Relaxed structures from a DFT study of these cases:
- B on Si's site with added H near the interface of HfO2/SiO2 on Si0.75Ge0.25(001) strained to Si
- B on Si's site near the interface of HfO2/SiO2 on Si0.75Ge0.25(001) strained to Si

They can include metastable forms and reference structures, such as a clean host or a free molecule. Learned potentials proposed many of the starting structures, and made any amorphous part.

A periodic cell (BGe22H5Hf33O130Si99), relaxed in r2SCAN:
290
Lattice="10.8885 0 0 0 10.8885 0 1.0626 -0.3853 38.1647" pbc="T T T"
O 2.831 2.755 0.093
O 8.304 8.125 0.137
Si 4.043 3.846 0.237
Si 9.469 9.261 0.212
Si 1.581 1.739 0.333
Si 1.983 7.043 0.303
Si 4.055 9.378 0.287
Si 7.191 6.977 0.407
Si 7.491 1.791 0.498
Si 9.126 3.564 0.494
Ge 2.81 0.042 1.544
Si 0.228 8.124 1.518
Si 8.502 0.04 1.647
Si 5.664 2.753 1.63
Si 3.064 5.496 1.645
Ge 5.58 8.18 1.641
Ge 8.278 5.379 1.739
Ge 0.052 2.744 1.768
Si 4.286 1.334 2.952
Ge 1.546 4.202 2.994
Si 9.769 6.784 2.977
Si 1.51 9.512 2.982
Ge 7.011 9.607 2.993
Si 6.9 4.083 3.15
Si 4.326 6.8 3.116
Si 9.754 1.286 3.182
Ge 2.906 2.701 4.34
Si 5.596 0.006 4.416
Si 8.331 2.702 4.436
Si 0.17 5.487 4.424
Ge 8.365 8.145 4.391
Si 2.921 8.204 4.38
Si 5.647 5.484 4.527
Si 0.242 10.832 4.476
Si 4.275 4.052 5.745
Si 1.511 6.885 5.722
Si 1.577 1.349 5.811
Si 6.963 1.361 5.768
Si 9.714 4.087 5.788
Si 4.292 9.498 5.841
Si 9.728 9.513 5.789
Si 6.99 6.838 5.896
Ge 2.715 5.303 6.997
Ge 8.335 -0.012 7.146
Si 2.961 0.035 7.174
Ge 5.617 2.721 7.17
Si 11.071 2.708 7.155
Si 8.399 5.47 7.179
Ge 11.065 8.162 7.198
Si 5.566 8.101 7.336
H 3.781 6.24 7.913
Si 9.716 1.355 8.539
Si 4.29 1.367 8.593
Si 1.496 4.062 8.596
Ge 6.957 4.177 8.564
Si 9.714 6.801 8.607
Ge 1.622 9.53 8.568
Si 6.992 9.524 8.58
B 4.499 6.984 8.717
Si 5.697 0.038 9.948
Si 11.059 -0.008 9.908
Ge 8.34 2.727 9.946
Si 2.968 2.801 9.916
Si 5.555 5.635 9.854
Ge 3.116 8.087 9.861
Si 11.094 5.47 9.968
Si 8.368 8.198 9.959
Si 1.556 1.404 11.133
Si 9.7 4.121 11.288
Si 4.332 4.188 11.314
Si 1.622 6.831 11.286
Si 6.977 6.841 11.282
Si 4.373 9.553 11.276
Si 7.006 1.361 11.4
Si 9.711 9.555 11.356
Ge 2.957 0.1 12.495
Ge 11.059 2.667 12.546
Si 5.659 2.77 12.731
Si 2.981 5.545 12.703
Ge 8.324 5.482 12.686
Si 11.128 8.183 12.653
Si 8.344 -0.012 12.799
Ge 5.694 8.21 12.752
Ge 1.566 4.083 13.885
Si 1.649 9.6 13.875
Si 4.288 1.35 14.044
Si 9.773 1.328 14.069
Si 9.754 6.859 14.052
Si 6.981 4.109 14.159
Si 4.246 6.926 14.185
Ge 7.042 9.539 14.355
Si 2.645 2.507 15.223
Si 10.914 5.221 15.224
Si 0.549 0.179 15.299
Si 8.709 2.975 15.321
Si 5.847 5.77 15.446
Si 3.268 8.786 15.353
Si 5.059 10.446 15.388
Si 8.267 7.843 15.617
O 1.58 1.374 15.738
O 9.81 4.114 15.797
O 7.082 6.753 15.877
H 0.788 5.837 16.331
O 3.078 3.298 16.574
O 8.176 2.198 16.659
O 11.191 10.251 16.708
H 5.287 0.007 16.793
O 2.483 8.662 16.824
O 5.129 5.421 16.871
O 8.915 8.073 17.116
Si 1.28 9.368 17.679
Si 2.601 3.38 18.117
O 6.478 3.552 18.052
Si 7.863 2.717 18.16
O 1.075 3.974 18.226
O 10.042 5.908 18.166
Si 5.32 4.658 18.273
Si 9.796 7.498 18.36
O 11.229 8.25 18.38
O 2.689 1.905 18.749
O 9.232 3.466 18.652
O 3.831 4.225 18.787
Si 10.511 4.485 18.806
O 1.962 10.269 18.839
O 7.457 1.5 19.121
O 5.951 5.579 19.45
Si 2.067 0.76 19.685
O 9.011 7.741 19.79
O 0.565 1.279 20.05
O 6.666 10.073 20.141
Si 7.532 0.548 20.411
O 10.735 4.723 20.381
O 9.127 0.255 20.604
O 2.927 0.569 21.036
Si 6.387 5.185 20.962
Si 10.391 1.031 21.216
O 7.832 4.529 21.236
Si 9.198 7.988 21.385
Hf 5.999 8.797 21.468
O 5.284 4.153 21.592
O 6.382 6.656 21.671
O 7.071 1.214 21.802
O 3.251 5.753 21.823
O 10.366 8.951 21.752
Hf 9.719 4.461 21.986
O 4.149 8.226 22.047
O 10.029 2.413 22.063
O 9.322 6.576 22.237
O 7.856 8.567 22.211
O 2.851 3.136 22.325
Si 3.889 4.36 22.35
O 1.549 7.692 22.312
O 11.048 0.278 22.496
Si 3.013 7.179 22.531
O 5.395 10.271 22.735
Hf 3.145 1.028 22.946
O 11.291 4.81 23.306
Hf 0.693 9.229 23.286
O 2.585 9.95 23.45
Hf 7.58 6.629 23.491
Hf 6.577 0.845 23.691
O 4.9 1.95 23.742
O 1.59 1.809 23.895
O 3.84 4.593 24.008
O 6.469 5.001 23.98
Hf 10.434 1.535 24.117
O 8.859 4.858 24.109
O 8.407 1.975 24.166
O 3.345 7.2 24.207
O 5.879 7.608 24.203
Hf 1.845 3.823 24.333
Hf 4.439 9.186 24.285
O 11.46 7.821 24.821
Hf 10.427 6.025 24.893
O 8.727 7.444 24.947
O 10.634 10.596 24.893
O 6.219 10.141 25.05
Hf 5.038 5.916 25.144
O 3.714 0.329 25.22
Hf 7.502 3.6 25.172
O 10.996 3.067 25.418
O 1.377 5.473 25.627
O 6.578 1.664 25.704
Hf 4.539 2.19 25.88
O 2.715 3.004 26.059
O 5.586 4.004 26.09
Hf 2.154 7.309 26.169
O 3.713 8.764 26.188
O 6.696 6.263 26.485
O 3.757 6.014 26.668
O 8.601 9.759 26.682
O 9.786 5.985 26.768
Hf 6.818 -0.254 26.914
Hf 8.295 7.576 26.943
Hf 10.52 10.411 26.947
O 1.453 0.767 27.009
O 1.278 9.11 27.029
O 7.993 3.747 27.066
Hf 3.018 10.465 27.064
O 9.921 1.443 27.192
Hf 0.935 2.706 27.314
O 4.688 0.881 27.513
O 6.49 8.808 27.718
Hf 6.505 4.905 28.051
O 1.94 6.893 28.23
O 9.969 7.933 28.181
O 7.262 1.122 28.35
O 10.386 3.903 28.362
Hf 8.872 2.484 28.537
O 2.236 3.779 28.478
O 4.9 3.658 28.613
Hf 3.374 5.46 28.652
O 8.019 6.16 28.709
Hf 9.951 5.844 28.91
O 5.218 6.378 29.008
O 2.767 9.709 29.027
O 10.615 10.323 29.032
Hf 0.829 8.5 29.137
Hf 5.593 1.868 29.363
O 0.917 1.856 29.508
Hf 5.758 8.318 29.548
O 7.293 3.456 29.563
O 5.404 10.474 29.821
O 3.723 1.496 30.055
O 11.062 6.925 30.275
O 9.27 1.867 30.433
Hf 2.35 2.957 30.359
O 2.897 5.101 30.539
O 7.374 8.192 30.526
Hf 10.892 0.477 30.743
Hf 3.601 10.351 30.68
O 9.53 4.652 30.897
O 0.911 9.349 31.047
O 4.397 8.459 31.05
O 5.844 2.491 31.399
Hf 7.921 3.229 31.553
O 1.94 0.844 31.759
O 1.047 3.675 31.813
Si 10.567 4.49 32.116
Si 7.701 8.391 32.096
O 3.494 3.368 32.229
O 7.063 4.915 32.228
Hf 11.154 7.857 32.302
O 9.873 0.079 32.435
O 2.382 7.2 32.42
O 9.161 7.83 32.363
O 7.453 9.939 32.469
Hf 2.504 5.171 32.616
Si 4.824 2.588 32.673
O 7.799 1.692 32.79
O 11.224 5.801 32.782
O 6.489 7.577 32.912
O 3.202 9.824 32.862
O 4.252 1.105 33.044
Si 8.4 0.232 33.08
Si 2.739 0.463 33.148
O 4.712 5.93 33.095
Hf 4.042 7.938 33.121
O 9.745 3.573 33.215
Si 6.362 5.924 33.242
O 5.429 3.307 34.009
O 11.184 8.708 34.095
O 1.911 0.77 34.464
O 2.427 5.171 34.579
O 8.255 0.046 34.704
O 7.17 5.823 34.657
Si 9.963 3.419 34.877
O 3.405 7.583 34.979
O 11.492 2.872 35.216
O 8.774 2.489 35.418
O 9.621 4.897 35.421
O 9.245 7.453 35.401
O 3.474 2.527 35.489
Si 5.102 2.779 35.535
Si 10.745 8.12 35.525
Si 1.941 1.949 35.587
Si 8.472 6.045 35.615
Si 2.425 6.421 35.601
Si 7.792 1.22 35.713
O 6.179 1.544 35.662
O 11.806 6.954 35.881
O 5.439 3.763 36.795
O 10.805 9.189 36.78
O 1.843 1.255 37.048
O 2.826 5.843 37.073
O 7.853 5.971 37.116
O 8.107 0.756 37.22
H 5.769 9.563 37.243
H 10.685 3.616 37.341
O 4.003 7.892 37.982

A periodic cell (BGe22H5Hf33O130Si99, charge -1, net moment 1 μB), relaxed in r2SCAN:
290
Lattice="10.8885 0 0 0 10.8885 0 1.0626 -0.3853 38.1647" pbc="T T T"
O 2.842 2.762 0.064
O 8.314 8.127 0.114
Si 4.051 3.854 0.24
Si 9.477 9.265 0.219
Si 1.596 1.747 0.344
Si 1.995 7.059 0.314
Si 4.062 9.392 0.307
Si 7.209 6.977 0.42
Si 7.501 1.799 0.501
Si 9.141 3.571 0.501
Si 0.241 8.133 1.527
Si 8.512 0.046 1.646
Ge 2.824 0.06 1.58
Si 5.673 2.755 1.626
Si 3.068 5.502 1.649
Ge 5.586 8.177 1.645
Ge 0.07 2.758 1.78
Ge 8.312 5.39 1.758
Si 4.29 1.377 2.987
Ge 1.561 4.212 3.017
Si 9.815 6.786 3.002
Si 1.519 9.516 2.998
Ge 7.012 9.621 2.981
Si 6.915 4.082 3.14
Si 4.325 6.804 3.123
Si 9.767 1.287 3.182
Si 5.597 0.009 4.422
Si 8.348 2.707 4.436
Ge 2.939 2.76 4.413
Si 2.92 8.201 4.409
Ge 8.379 8.161 4.367
Si 0.23 5.511 4.48
Si 5.636 5.455 4.511
Si 0.252 10.837 4.49
Si 1.606 1.344 5.819
Si 6.967 1.37 5.759
Si 9.755 4.074 5.786
Si 1.612 6.842 5.818
Si 7.02 6.803 5.811
Si 4.325 9.479 5.833
Si 9.727 9.515 5.79
Si 4.242 4.157 5.853
Ge 8.329 -0.002 7.143
Si 2.987 0.006 7.187
Si 0.238 2.732 7.176
Ge 5.611 2.727 7.152
Si 8.406 5.458 7.154
Ge 11.068 8.15 7.179
Ge 3.038 5.627 7.32
Si 5.717 7.831 7.561
H 6.828 6.975 8.305
Si 9.72 1.379 8.524
Si 1.566 4.158 8.535
Ge 6.94 4.187 8.546
Si 4.274 1.39 8.592
B 4.249 6.789 8.605
Si 9.689 6.815 8.592
Ge 1.592 9.535 8.565
Si 6.974 9.563 8.596
Si 5.458 5.617 9.805
Ge 3.065 8.037 9.817
Si 11.032 -0.003 9.905
Ge 8.321 2.731 9.934
Si 2.928 2.819 9.903
Si 11.08 5.464 9.94
Si 5.666 0.058 9.951
Si 8.343 8.216 9.959
Si 1.536 1.404 11.118
Si 6.912 6.833 11.224
Si 4.339 9.519 11.23
Si 9.685 4.124 11.266
Si 4.315 4.161 11.315
Si 1.58 6.827 11.284
Si 6.989 1.365 11.398
Si 9.697 9.548 11.36
Ge 2.936 0.077 12.466
Ge 11.042 2.669 12.538
Ge 8.28 5.484 12.642
Si 5.637 2.758 12.737
Si 2.958 5.536 12.685
Ge 5.668 8.2 12.731
Si 11.106 8.181 12.662
Si 8.329 -0.012 12.791
Ge 1.545 4.085 13.883
Si 1.632 9.597 13.875
Si 4.262 1.328 14.026
Si 9.709 6.851 14.028
Si 9.754 1.33 14.062
Si 6.962 4.113 14.143
Si 4.22 6.918 14.171
Ge 7.018 9.535 14.335
Si 2.626 2.499 15.208
Si 10.88 5.224 15.205
Si 0.533 0.183 15.293
Si 8.69 2.983 15.306
Si 3.252 8.777 15.345
Si 5.829 5.771 15.431
Si 5.038 10.436 15.38
Si 8.239 7.84 15.601
O 1.558 1.379 15.751
O 9.789 4.116 15.809
O 7.051 6.759 15.893
H 0.741 5.861 16.312
O 3.08 3.283 16.567
O 8.152 2.209 16.653
O 11.176 10.255 16.712
H 5.264 -0.002 16.786
O 2.47 8.657 16.828
O 5.118 5.408 16.865
O 8.898 8.067 17.108
Si 1.266 9.366 17.669
Si 2.596 3.374 18.101
O 6.471 3.553 18.087
Si 7.856 2.718 18.153
O 1.069 3.97 18.219
O 10.028 5.907 18.178
Si 5.306 4.659 18.267
Si 9.782 7.5 18.346
O 11.212 8.254 18.383
O 9.227 3.458 18.658
O 2.682 1.905 18.751
O 3.819 4.221 18.786
Si 10.505 4.48 18.793
O 1.946 10.262 18.843
O 7.463 1.494 19.116
O 5.928 5.589 19.45
Si 2.057 0.756 19.675
O 9 7.743 19.787
O 11.445 1.281 20.051
O 6.662 10.072 20.142
Si 7.528 0.549 20.406
O 10.735 4.711 20.374
O 9.12 0.249 20.618
O 2.915 0.569 21.033
Si 6.379 5.186 20.952
Si 10.386 1.03 21.216
O 7.826 4.533 21.232
Si 9.192 7.986 21.378
Hf 5.997 8.792 21.459
O 5.281 4.151 21.593
O 6.375 6.653 21.672
O 7.062 1.217 21.797
O 3.248 5.753 21.823
O 10.357 8.948 21.76
Hf 9.717 4.46 21.971
O 10.025 2.411 22.067
O 4.146 8.226 22.052
O 9.32 6.574 22.234
O 7.849 8.562 22.21
O 2.846 3.138 22.325
Si 3.886 4.359 22.346
O 1.546 7.691 22.312
O 11.048 0.277 22.496
Si 3.01 7.178 22.531
O 5.396 10.266 22.731
Hf 3.139 1.027 22.936
O 11.287 4.807 23.303
Hf 0.69 9.23 23.285
O 2.584 9.949 23.45
Hf 7.577 6.624 23.485
Hf 6.574 0.844 23.684
O 4.895 1.946 23.737
O 1.588 1.808 23.894
O 3.837 4.592 24.006
O 6.465 4.997 23.978
Hf 10.431 1.535 24.114
O 8.855 4.857 24.11
O 8.404 1.971 24.165
O 3.341 7.198 24.207
O 5.877 7.603 24.205
Hf 1.842 3.822 24.328
Hf 4.439 9.184 24.28
O 11.457 7.822 24.82
Hf 10.424 6.025 24.887
O 8.724 7.443 24.943
O 10.632 10.596 24.893
O 6.219 10.139 25.046
Hf 5.036 5.913 25.143
O 3.714 0.326 25.22
Hf 7.5 3.598 25.169
O 10.996 3.065 25.417
O 1.375 5.473 25.622
O 6.575 1.663 25.699
Hf 4.537 2.186 25.875
O 2.713 3.003 26.056
O 5.584 4.001 26.09
Hf 2.153 7.308 26.168
O 3.713 8.762 26.186
O 6.696 6.262 26.483
O 3.755 6.012 26.666
O 8.601 9.76 26.679
O 9.786 5.987 26.764
Hf 6.817 -0.252 26.91
Hf 8.296 7.575 26.939
Hf 10.52 10.41 26.947
O 1.455 0.765 27.006
O 1.279 9.11 27.027
O 7.993 3.747 27.062
Hf 3.019 10.462 27.063
O 9.922 1.442 27.192
Hf 0.938 2.705 27.315
O 4.69 0.881 27.51
O 6.488 8.811 27.713
Hf 6.507 4.904 28.05
O 1.943 6.894 28.228
O 9.97 7.935 28.177
O 7.264 1.125 28.345
O 10.388 3.904 28.356
Hf 8.875 2.486 28.536
O 2.239 3.781 28.475
O 4.903 3.661 28.615
Hf 3.377 5.462 28.652
O 8.021 6.162 28.705
Hf 9.953 5.845 28.91
O 5.222 6.38 29.004
O 2.77 9.712 29.027
O 10.618 10.324 29.031
Hf 0.83 8.501 29.138
Hf 5.596 1.87 29.364
O 0.922 1.858 29.502
Hf 5.76 8.32 29.546
O 7.298 3.46 29.561
O 5.41 10.48 29.821
O 3.725 1.499 30.049
O 11.067 6.924 30.268
O 9.278 1.87 30.427
Hf 2.354 2.961 30.358
O 2.902 5.101 30.537
O 7.376 8.19 30.522
Hf 10.898 0.479 30.743
Hf 3.606 10.355 30.682
O 9.536 4.657 30.889
O 4.4 8.462 31.044
O 0.912 9.349 31.045
O 5.846 2.498 31.394
Hf 7.926 3.234 31.556
O 1.943 0.844 31.755
O 1.05 3.676 31.807
Si 10.571 4.492 32.112
Si 7.707 8.389 32.093
O 3.497 3.368 32.226
O 7.069 4.919 32.227
Hf 11.161 7.859 32.31
O 9.876 0.082 32.43
O 2.389 7.2 32.415
O 9.168 7.826 32.35
O 7.461 9.937 32.461
Hf 2.509 5.171 32.622
Si 4.828 2.59 32.674
O 7.799 1.688 32.773
O 11.23 5.801 32.777
O 6.496 7.578 32.909
O 3.204 9.825 32.853
O 4.257 1.1 33.026
Si 8.403 0.232 33.078
Si 2.742 0.464 33.148
O 4.719 5.932 33.092
Hf 4.048 7.938 33.123
O 9.746 3.573 33.205
Si 6.369 5.924 33.248
O 5.435 3.306 34.005
O 11.181 8.714 34.092
O 1.917 0.767 34.462
O 2.44 5.18 34.577
O 8.255 0.049 34.697
O 7.177 5.825 34.66
Si 9.97 3.419 34.875
O 3.407 7.591 34.97
O 11.5 2.87 35.198
O 8.774 2.49 35.396
O 9.629 4.901 35.405
O 9.248 7.455 35.389
O 3.479 2.528 35.466
Si 5.107 2.781 35.539
Si 10.745 8.125 35.529
Si 1.948 1.947 35.592
Si 8.48 6.045 35.624
Si 2.432 6.429 35.607
Si 7.797 1.221 35.716
O 6.184 1.543 35.652
O 11.807 6.952 35.857
O 5.446 3.771 36.785
O 10.817 9.191 36.776
O 1.854 1.258 37.048
O 2.837 5.863 37.072
O 7.873 5.962 37.122
O 8.126 0.761 37.213
H 10.689 3.611 37.337
H 5.765 9.586 37.258
O 4.007 7.913 37.981

A periodic cell (BGe22H5Hf33O130Si99, charge -2), relaxed in r2SCAN:
290
Lattice="10.8885 0 0 0 10.8885 0 1.0626 -0.3853 38.1647" pbc="T T T"
O 2.837 2.764 0.042
O 8.301 8.125 0.092
Si 9.461 9.265 0.231
Si 4.041 3.861 0.25
Si 1.982 7.066 0.334
Si 4.051 9.391 0.314
Si 1.594 1.749 0.351
Si 7.198 6.978 0.428
Si 7.488 1.799 0.522
Si 9.127 3.568 0.51
Si 0.221 8.138 1.54
Ge 2.818 0.064 1.583
Si 5.66 2.766 1.639
Ge 5.574 8.173 1.649
Si 8.494 0.04 1.661
Si 3.062 5.507 1.66
Ge 0.064 2.757 1.779
Ge 8.303 5.393 1.763
Si 4.282 1.382 2.996
Ge 1.554 4.211 3.023
Si 9.794 6.792 3.021
Si 1.508 9.52 3.002
Ge 7.002 9.603 3
Si 4.323 6.805 3.143
Si 9.759 1.289 3.187
Si 6.906 4.089 3.156
Si 5.586 0.01 4.413
Si 8.344 2.711 4.444
Ge 2.928 2.763 4.417
Ge 8.352 8.141 4.404
Si 2.904 8.209 4.406
Si 0.241 -0.046 4.495
Si 0.221 5.512 4.474
Si 5.645 5.467 4.539
Si 1.576 1.368 5.829
Si 6.965 1.352 5.753
Si 9.735 4.103 5.793
Si 1.601 6.842 5.811
Si 4.298 9.5 5.843
Si 9.72 9.512 5.796
Si 4.241 4.155 5.857
Si 6.977 6.827 5.903
Ge 5.602 2.697 7.139
Si 2.954 0.033 7.174
Ge 8.318 -0.019 7.157
Si 0.217 2.753 7.174
Si 8.39 5.462 7.184
Ge 11.064 8.145 7.183
Ge 3.031 5.633 7.313
Si 5.517 8.023 7.354
Si 9.73 1.363 8.524
Si 1.583 4.145 8.54
Ge 6.972 4.101 8.534
B 4.25 6.863 8.521
Si 4.271 1.376 8.595
H 6.765 6.695 8.605
Si 9.704 6.8 8.609
Ge 1.592 9.535 8.565
Si 6.952 9.493 8.566
Si 5.697 5.835 9.56
Ge 3.071 8.036 9.799
Si 5.679 0.028 9.932
Si 11.057 0.009 9.902
Ge 8.335 2.685 9.945
Si 2.981 2.848 9.916
Si 11.101 5.453 9.941
Si 8.36 8.208 9.957
Si 1.568 1.426 11.103
Si 4.423 4.258 11.22
Si 4.341 9.514 11.226
Si 9.689 4.115 11.261
Si 1.601 6.819 11.282
Si 6.953 6.856 11.263
Si 9.705 9.563 11.342
Si 6.982 1.344 11.4
Ge 2.945 0.083 12.459
Ge 11.058 2.672 12.527
Si 3 5.516 12.65
Si 11.113 8.181 12.643
Si 5.621 2.779 12.691
Ge 8.294 5.474 12.653
Ge 5.669 8.203 12.739
Si 8.334 -0.017 12.793
Ge 1.567 4.091 13.867
Si 1.639 9.595 13.865
Si 4.282 1.335 14.011
Si 9.729 6.849 14.026
Si 9.767 1.333 14.052
Si 6.965 4.092 14.129
Si 4.223 6.905 14.164
Ge 7.023 9.536 14.342
Si 2.639 2.495 15.189
Si 10.898 5.219 15.198
Si 0.545 0.186 15.281
Si 8.701 2.986 15.293
Si 3.262 8.77 15.332
Si 5.845 5.76 15.412
Si 5.039 10.439 15.376
Si 8.245 7.833 15.59
O 1.572 1.378 15.752
O 9.799 4.117 15.815
O 7.067 6.742 15.896
H 0.752 5.843 16.319
O 3.091 3.276 16.561
O 8.165 2.216 16.653
O 11.185 10.264 16.711
H 5.252 -0.003 16.789
O 2.476 8.655 16.827
O 5.14 5.391 16.858
O 8.897 8.062 17.112
Si 1.272 9.366 17.656
Si 7.872 2.714 18.148
Si 2.608 3.37 18.088
O 6.482 3.542 18.125
O 1.082 3.965 18.228
O 10.038 5.908 18.193
Si 5.316 4.653 18.259
Si 9.789 7.502 18.337
O 11.216 8.26 18.385
O 9.238 3.455 18.673
O 2.691 1.906 18.757
O 3.829 4.217 18.785
Si 10.517 4.477 18.788
O 1.949 10.256 18.847
O 7.494 1.481 19.113
O 5.926 5.59 19.452
Si 2.061 0.752 19.665
O 9.011 7.744 19.792
O 0.561 1.278 20.052
O 6.671 10.07 20.148
Si 7.539 0.547 20.406
O 10.745 4.705 20.377
O 9.125 0.238 20.645
Si 6.378 5.181 20.948
O 2.915 0.568 21.033
Si 10.397 1.026 21.22
O 7.826 4.534 21.243
Si 9.196 7.981 21.38
Hf 6.001 8.783 21.452
O 5.282 4.147 21.597
O 6.371 6.646 21.678
O 7.061 1.219 21.795
O 3.249 5.752 21.828
O 10.351 8.947 21.785
Hf 9.722 4.457 21.963
O 10.033 2.406 22.075
O 4.151 8.224 22.064
O 9.325 6.569 22.24
O 7.848 8.55 22.212
O 2.842 3.138 22.328
Si 3.886 4.356 22.347
O 1.549 7.691 22.319
O 11.069 0.278 22.5
Si 3.012 7.177 22.537
O 5.408 10.255 22.731
Hf 3.134 1.025 22.93
O 11.287 4.804 23.308
Hf 0.694 9.23 23.294
Hf 7.578 6.614 23.482
O 2.591 9.948 23.455
Hf 6.575 0.841 23.678
O 4.893 1.938 23.734
O 1.592 1.809 23.903
O 3.839 4.588 24.009
O 6.465 4.99 23.985
Hf 10.435 1.535 24.115
O 8.855 4.854 24.118
O 8.407 1.966 24.168
O 3.342 7.193 24.213
O 5.88 7.595 24.213
Hf 1.843 3.821 24.333
Hf 4.445 9.18 24.28
O 11.459 7.821 24.828
Hf 10.424 6.024 24.888
O 8.721 7.439 24.945
O 10.633 10.595 24.896
O 6.221 10.138 25.048
Hf 5.038 5.908 25.148
O 3.717 0.323 25.229
Hf 7.502 3.594 25.173
O 10.997 3.062 25.422
O 1.375 5.472 25.627
O 6.574 1.661 25.698
Hf 4.536 2.181 25.873
O 2.715 3.003 26.062
O 5.585 3.997 26.096
Hf 2.155 7.306 26.173
O 3.714 8.76 26.189
O 6.696 6.261 26.49
O 3.755 6.009 26.67
O 8.602 9.759 26.682
O 9.787 5.988 26.767
Hf 6.818 -0.251 26.911
Hf 8.297 7.573 26.94
O 1.457 0.763 27.01
O 1.282 9.109 27.033
Hf 10.522 10.408 26.953
O 7.994 3.746 27.066
Hf 3.022 10.46 27.068
O 9.923 1.44 27.198
Hf 0.94 2.703 27.321
O 4.692 0.882 27.514
O 6.486 8.816 27.716
Hf 6.509 4.903 28.056
O 1.948 6.896 28.233
O 9.971 7.937 28.18
O 7.265 1.126 28.346
O 10.389 3.905 28.357
Hf 8.877 2.485 28.542
O 2.239 3.782 28.479
O 4.903 3.666 28.624
Hf 3.38 5.46 28.661
O 8.022 6.163 28.708
Hf 9.954 5.844 28.915
O 5.224 6.383 29.008
O 2.771 9.714 29.035
O 10.619 10.324 29.035
Hf 0.831 8.5 29.145
Hf 5.597 1.871 29.37
O 0.921 1.858 29.503
O 7.3 3.46 29.564
Hf 5.758 8.324 29.551
O 5.413 10.487 29.829
O 3.723 1.502 30.047
O 11.07 6.921 30.268
O 9.279 1.87 30.43
Hf 2.352 2.962 30.364
O 2.9 5.101 30.541
O 7.375 8.194 30.524
Hf 10.898 0.478 30.75
Hf 3.609 10.359 30.69
O 9.537 4.659 30.888
O 4.399 8.466 31.045
O 0.905 9.348 31.051
O 5.842 2.503 31.395
Hf 7.926 3.236 31.564
O 1.942 0.844 31.754
O 1.046 3.674 31.811
Si 10.568 4.491 32.115
Si 7.706 8.386 32.096
O 3.494 3.367 32.229
O 7.063 4.921 32.223
O 9.167 7.82 32.344
Hf 11.16 7.86 32.324
O 9.873 0.085 32.433
O 2.387 7.2 32.419
O 7.463 9.934 32.466
Hf 2.507 5.171 32.635
Si 4.826 2.59 32.679
O 7.793 1.683 32.766
O 11.229 5.8 32.779
O 6.493 7.576 32.908
O 3.198 9.824 32.854
O 4.256 1.096 33.014
Si 8.4 0.232 33.086
O 4.715 5.932 33.092
Hf 4.044 7.938 33.135
Si 2.739 0.465 33.151
O 9.735 3.574 33.202
Si 6.366 5.923 33.252
O 5.434 3.307 34.006
O 11.168 8.722 34.094
O 1.911 0.769 34.459
O 2.441 5.186 34.583
O 8.248 0.053 34.702
O 7.174 5.823 34.657
Si 9.964 3.42 34.881
O 3.403 7.592 34.972
O 11.496 2.871 35.185
O 3.474 2.531 35.449
O 8.763 2.491 35.386
O 9.625 4.905 35.395
O 9.239 7.456 35.377
Si 5.102 2.785 35.548
Si 10.733 8.132 35.538
O 6.176 1.544 35.647
Si 1.944 1.949 35.596
Si 8.475 6.047 35.632
Si 2.425 6.433 35.623
Si 7.789 1.224 35.728
O 11.798 6.955 35.841
O 5.441 3.778 36.784
O 10.808 9.194 36.779
O 1.851 1.259 37.044
O 2.822 5.869 37.083
O 7.865 5.96 37.121
O 8.119 0.769 37.22
H 10.656 3.589 37.331
H 5.753 9.575 37.258
O 3.989 7.918 37.979
